DFT results

Ta5Nb6Au (Immm); DFT (r2SCAN); (ρλ)_max (worst transport axis): 11.3 ×10⁻¹⁶ Ω m²
monoclinic RbNaAgP (P21/m); hybrid DFT (HSE06); calculated electronic band gap: 1.52 eV
hexagonal Eu7Cl2F12 (P-6); DFT (r2SCAN); bulk elastic modulus: 72 GPa
La4GeTe3 (I4/mmm); r2SCAN+rVV10; modulus of rigidity: 32.5 GPa; Young modulus: 82.5 GPa; Poisson's ratio: 0.27; crystal density: 6.34 g/cm^3; hydrostatic bulk modulus: 60.1 GPa; elastic anisotropy index Aᵁ: 2.4
Pt2SbTe (R3m); r2SCAN+rVV10; Pt 5d contribution to N(EF) in states per eV per Pt atom: 0.22; Sb 5s contribution to N(EF) in states per eV per Sb atom: 0.036; Sb 5p contribution to N(EF) in states per eV per Sb atom: 0.50; Te 5s contribution to N(EF) in states per eV per Te atom: 0.025; Te 5p contribution to N(EF) in states per eV per Te atom: 0.45
Ba2Pt3CuGe4 (P-4m2); DFT (r2SCAN); wavelength of the reflectance dip: 740 nm; dip reflectance: 57 %
tetragonal Zr2RuGa8 (P4/mmm); DFT (r2SCAN); CIELAB lightness L*: 77; CIELAB a* (+ red, − green): 3; yellowness (b*): -2; C* (CIELAB color): 4
monoclinic Tl2HoYSe4 (P2/m); r2SCAN+rVV10 (remark: 4f levels left out); ΔE_hull: 0.0 meV/atom; crystal density: 7.17 g/cm^3; E_form (SOC): -1.574 eV per atom
rhombohedral Co3CuSb12 (R-3); DFT (r2SCAN); second-order elastic constant C15: 0.8 GPa
orthorhombic DyPtAl (Pnma); DFT (r2SCAN); CIELAB lightness L*: 77; CIELAB a* (+ red, − green): 5; yellowness (b*): 1; C* (CIELAB color): 5
tetragonal Ca2Ni4GeP3 (P-4m2); DFT (r2SCAN); (ρλ)_max (worst transport axis): 15.1 ×10⁻¹⁶ Ω m²
tetragonal Sr2PdGa4Ge3 (P-4m2); DFT (r2SCAN); germanium 4s occupation number per atom: 1.4; normalized first moment of the occupied Ge 4s projected density of states about EF: -8.86 eV; germanium 4p occupation number per atom: 3.0; normalized first moment of the occupied Ge 4p projected density of states about EF: -3.67 eV